Simulation summary

## Ti-Ni-Al compound Ti2NiAl3 [R-3m]
HISS results
volume: 15 Å³/atom

## Ga5AlN4P2 [P3m1]
r2SCAN results
volume: 14 Å³/atom